Crystal	Space group	System	Theory	Remark	Result
α-Ga₂O₃	R-3c	Au_Ga defect	r2SCAN meta-GGA	the spin is unsure	Au site-projected magnetic moment inside the PAW augmentation sphere, defect charge 0 0.91 μB; Au site-projected magnetic moment inside the PAW augmentation sphere, defect charge -1 0.53 μB
LaPdSn	Pnma	r2SCAN structure, axes b < a < c	r²SCAN + SOC + Boltzmann transport with a constant mean free path	the same calculation in r2SCAN missed its lab check	effective carrier density derived from the magnitude of the averaged Hall coefficient at 295 K 4.76 ×10²² cm⁻³; Hall mobility μH at 295 K per nanometer of mean free path 0.623 cm²/Vs
H_i near the a-HfO₂/a-In₂O₃ interface	-	2.1 Å from interface 2 in a-In₂O₃, bonded to 1 O for q = +1 and to 1 In for q = -1	HSE06 hybrid DFT	one site in one model; one charge is only metastable; includes a wider rearrangement of the stack; not converged with the cell's size; its depth differs with its charge; this method missed its lab check	defect level (+1/-1) above EV of a-In₂O₃ 3.70 eV; EC − Et (+1/-1, a-In₂O₃) -1.66 eV; defect level (+1/-1) above EV of a-HfO₂ 3.73 eV; EC − Et (+1/-1, a-HfO₂) 1.82 eV
In-Zn-O in the amorphous phase (In:Zn at. ratio 1:2)	-	O atom (bonded to 3 In and 1 Zn; to 2 In and 2 Zn without the defect; 2.56 Å from the defect) at interstitial H (charge -1; as a hydroxyl; nearest metals Zn at 2.4 Å, Zn at 2.5 Å, In at 2.6 Å, In at 2.6 Å and In at 2.8 Å)	LAK on r²SCAN geometries	such values missed their lab check; a learned potential made the glass; it may ionize in a larger cell; metals trap two of the electrons, and in HSE06 such forms are almost never as stable as charge +1; includes a lasting rearrangement of the glass	¹⁷O quadrupolar coupling constant C_Q 1.70 MHz
ligand exchange reaction [Cu(C₃H₄N₂)(H₂O)₅]²⁺ + C₃H₄N₂ → [Cu(C₃H₄N₂)₂(H₂O)₄]²⁺ + H₂O in water	-	ligand, in any protonation state: pyrazole	PBE0-D3(BJ)/SMD//B3LYP-D4 with 12 explicit outer waters	the same calculation in ωB97M-V/SMD missed its lab check; the method's mean absolute error on like measurements is 2.2 log units	log K for binding at 25 °C 5.0
Ru monomer at a triangular-microfacet B step of Ru(0001) with every third edge atom replaced by Co	-	-	transition-state theory on r²SCAN+rVV10 with PBEsol's prefactor	this method missed its lab check on barriers; the program warned about an electronic state; functionals disagree on its spin; the added element's arrangement is assumed	Γ_edge per path for hops along the step foot at 25 °C 59 s⁻¹; Γ_edge per path for hops along the step foot at 100 °C 7100 s⁻¹; Γ_edge per path for hops along the step foot at 250 °C 1.7e+06 s⁻¹; Γ_edge per path for hops along the step foot at 400 °C 3.4e+07 s⁻¹
a shorted capacitor of tetragonal (P4mm) PbTiO3 (001) between SrO-ended SrRuO3(001) electrodes	-	17 cation planes thick, ending in TiO2, cubic perovskite SrRuO3 strained to fit the film, abrupt single-domain model, with Sn in place of all the outermost cations at its top interface, polarized toward the top interface, at the interface that the polarization points away from	r²SCAN+rVV10	not checked against measurements	areal number density of film Ti to electrode Sr contacts 26.6 per nm²; shortest Ti(film)–Sr(electrode) distance 3.35 Å; average Ti(film)–Sr(electrode) bond length 3.35 Å; areal number density of film Pb to electrode Sr contacts 6.6 per nm²; shortest Pb(film)–Sr(electrode) distance 3.96 Å; average Pb(film)–Sr(electrode) bond length 3.96 Å
the gas-phase dissociation SnH(OMe)2 → Sn(OMe)2 + H	-	-	PBE0-D3(BJ)//ωB97X-D3(BJ)	not checked against measurements	bond strength (BDE, 0 K) 0.92 eV
near-interface oxygen vacancy in a-Al₂O₃/a-InGaZnO₄	-	distance to interface 1 = 6.4 Å, in a-InGaZnO₄, nearest neighbors 2 × In, 2 × Zn	HSE06 hybrid DFT	one site in one model	total spin magnetisation in charge state +1 1 μB; shortest Zn–In separation across the vacancy, charge state +1 3.16 Å; largest Hirshfeld atomic magnetic moment, on In, in charge state +1 0.16 μB
wurtzite CoO(0001) with 5.7 bridging OH per nm² (a model of cobalt's native oxide)	-	tetrakis(dimethylamido)hafnium adsorbed on a full inhibitor layer of aniline (bound by aniline + OH* → C6H6N* + H2O; 3.6 per nm²), less one molecule per cell,, 1.40 nm² cell	optB88-vdW//r²SCAN+rVV10	not checked against measurements; includes a rearrangement of the surface; this method nearly closes the oxide's gap	molecular E_ads, negative for exothermic adsorption -1.24 eV
Mg-doped wurtzite ZnO with Mg on 50% of cation sites	-	(0001) growth plane, -1% biaxial strain, one quasi-random Zn₂₄Mg₂₄O₄₈ simulation cell, free of domain walls	r2SCAN meta-GGA	not checked against measurements	e33 piezoelectric coefficient 1.31 C m⁻²; e31 piezoelectric coefficient -0.67 C m⁻²; e15 piezoelectric coefficient -0.50 C m⁻²; e31,f -1.33 C m⁻²
N₂O-adsorbed hydroxylated α-Al₂O₃ (0001) surface, 15.3 bridging OH groups/nm²	-	molecular adsorption, coverage 0.73 nm⁻²	r²SCAN+rVV10	not checked against measurements	adsorption energy E_ads (negative = exothermic) -0.35 eV
AlClF2 adsorbed on Al/Rh-terminated RhAl(110)	-	-	r²SCAN+rVV10//rev-vdW-DF2	the same calculation in rev-vdW-DF2 missed its lab check on binding energies; some starts fell apart, so it may be short-lived	ΔG_ads (harmonic approximation, 200 °C, 10 Pa) -0.99 eV; ΔG_ads (harmonic approximation, 300 °C, 10 Pa) -0.73 eV; ΔG_ads (harmonic approximation, 400 °C, 10 Pa) -0.47 eV
reaction AlH2(iPr-amd)* → AlH2* + iPr-amd* on Al-terminated θ-CuAl2(001)	-	iPr-amd: N,N'-diisopropylacetamidinate	harmonic transition-state theory on optB88-vdW//rev-vdW-DF2	the same calculation in rev-vdW-DF2 missed its lab check on barriers; the barrier may be too low, as DFT didn't follow the whole path; DFT didn't follow the whole path	log10 kf(200 °C) in s⁻¹ 5.1; log10 kf(300 °C) in s⁻¹ 6.7; log10 kf(400 °C) in s⁻¹ 7.9; log10 of the reverse rate constant in s⁻¹ at 300 °C, per site at unit coverages 5.7; log₁₀ of the surface reaction probability per collision from the gas phase at 300 °C 0.0
cubic Nb	Im-3m	W impurity	RPBE on r²SCAN geometries	the same calculation in r2SCAN missed its lab check on differences between solutes	Q_vac (equilibrium, from the most stable site) 3.88 eV
layer of adsorbed SiH on silicon-terminated TiSi₂ (111) with the C54 structure (Strukturbericht)	-	supercell area of 1.36 nm²	rev-vdW-DF2	the surface itself rearranges; lies above a mixture of thinner and denser layers in rev-vdW-DF2	eΦ at an adsorbate coverage of 2.2 per nm² 4.59 eV; Δq_Bader per adsorbate (mean, negative for electron gain) at 2.2 nm⁻² -0.21 e